Simulation summary

TiOF (space group R-3m), (0001) surface, 5.8 Å film
functional: PBE
E_vac − EF: 4.19 eV

ZrSSe (space group P3m1), sheet, 4 layers
functional: PBE+D3(BJ)
CBM depth below vacuum: 5.27 eV

trigonal Al4GaInN6 (space group P3m1)
functional: mBJ
theoretical largest energy gap near the Fermi level: 2.268 eV
theoretical HOMO-LUMO gap: 2.268 eV

Cd4Se2STe (space group Pmm2)
functional: Stillinger-Weber (force field)
bulk modulus K: 52 GPa

monoclinic Ta3ZrC4 (space group P2_1/m)
functional: r2SCAN
ΔHf: -0.85 eV per atom

tetragonal disilver oxide (Ag2O) (space group P4_2/nnm), under +1.5% of biaxial strain in the (001) plane
functional: r2SCAN+D4
theoretical largest energy gap near the Fermi level: 0.204 eV
theoretical HOMO-LUMO gap: 0.204 eV
experiment: unstrained Ag2O (Pn-3m): band gap 1.2 eV

Hg2ZnTe3 (space group Imm2)
functional: HSE06
theoretical direct band gap: 0.576 eV

orthorhombic W4Nb (010) (space group Fmmm), 6.7 Å film
functional: PBEsol
E_vac − EF: 4.88 eV